{"formula": "C4H12Ag2N4O8Pt", "sg": "P2_1/c", "case": "at 2 gigapascals", "xc": "HSE06+D3", "distance from H to its farthest first-shell neighbor [Å]": 1.019, "relative volume variation [%]": -9.367}
{"formula": "C12H4I4O2S4", "sg": "P-1", "case": "at 3 gigapascals", "xc": "r²SCAN+D3(BJ)", "distance from H to its farthest first-shell neighbor [Å]": 1.077, "relative volume variation [%]": -12.90}
{"formula": "C8H18N2O4", "sg": "C2/m", "case": "at 3 GPa", "xc": "r²SCAN+D3(BJ)", "distance from H to its farthest first-shell neighbor [Å]": 1.090, "relative volume variation [%]": -12.33}
{"formula": "C3H3N7S3", "sg": "P-1", "case": "at 1.5 gigapascals", "xc": "HSE06+D3", "distance from H to its farthest first-shell neighbor [Å]": 1.091, "relative volume variation [%]": -10.62}